Simulation summary

La4NP2Bi (Cmcm), point defect V_La× (next to 2 N), 32-atom cell, from the pure elements by MACE-MPA-0 (machine-learned potential) → defect formation energy 5.2 eV
Li3H3N2 (Pm), point defect V_H× (site 1 of 2), 32-atom cell, from the pure elements by PET-OMat-S+D3(BJ) (machine-learned potential) → defect formation energy 2.4 eV
4Hc-tantalum diselenide, point defect Ag_Ta (site 1 of 2), 1 in 12 by r2SCAN+D3(BJ) → substitution energy 3.7 eV
calcium orthostannate (Pbam), point defect Hf_Ca, 1 in 8 by DFT-HSE06 → calculated widest band gap in the vicinity of the Fermi level 2.277 eV, calculated energy separation between the highest filled and lowest empty states 1.622 eV; vs lab value: undoped Ca2SnO4 (Pbam): band gap 5.05 eV
Ni3Au5 (Cmmm), point defect Pd_Ni (next to 8 Au and 4 Ni), 1 in 12 by DFT-r2SCAN → a 7.524 Å, lattice parameter b 8.088 Å, cell parameter along the c axis 3.994 Å, average distance from the dopant site to its 12 nearest neighbors 2.787 Å, per-atom volume change ΔV/V_0 1.283 %
IGZO (R3m), point defect Mn_Zn, 1 in 4 by PBE0 → calculated widest band gap in the vicinity of the Fermi level 2.398 eV, calculated energy separation between the highest filled and lowest empty states 2.398 eV, total spin magnetic moment of the cell 5 Bohr magnetons, maximum spin magnetic moment on a single atom 4.279 Bohr magnetons; vs lab value: undoped InGaZnO4 (R-3m): band gap 3.5 eV (single crystal)
MgCu2SiS4 (Pmn21), point defect Sr_Mg, 1 in 4 by DFT-PBEsol → substitution energy -1.0 eV
Sr4CaZn (P4/mmm) by HISS → calculated band-gap energy 0.0 eV
Zr2PdAl (P4/mmm), (110) surface plane, 4.2 Å film by DFT-PBEsol → specific surface energy 1.8 J/m^2
PrCu9Cd2 (P4/mbm), (100) surface plane, 4.2 Å film by PET-OMat-S (machine-learned potential) → specific surface energy 1.3 J/m^2
TaVO5 (Pnma), C substituting for O (site 3 of 4), 1 in 20 by LDA+U → total spin magnetic moment of the cell 2 Bohr magnetons
Mn2Fe2PdNi5 (Pmmm) by DFT-PBEsol → V/N 11 A^3/atom
La2NiTiO6 (P21/c), (010) surface, 8.3 Å film by WC → maximum spin magnetic moment on a single atom 1.535 Bohr magnetons
Ag2Au2AsF (Fdd2) by DFT-PBEsol → arithmetic mean of the Voigt and Reuss shear moduli 8.13 GPa, E_VRH 23.60 GPa, Hill-averaged Poisson ratio 0.452, polycrystalline longitudinal sound velocity 2.924 km/s, transverse wave speed c_T in a polycrystalline solid 0.864 km/s, Θ_D (elastic) 112.1 K
Hf4RhCu (P4/mmm), point defect V_Hf× (next to 4 Cu and 9 Hf), 24-atom cell by DFT-r2SCAN → mean radial displacement of the defect's first coordination shell (positive outward) -0.124 Å, largest atomic shift in the host crystal 0.370 Å
In2Ga2P3As (P1), point defect In_Ga× (site 4 of 4), 32-atom cell by DFT (LDA) → calculated widest band gap in the vicinity of the Fermi level 0.212 eV, calculated energy separation between the highest filled and lowest empty states 0.212 eV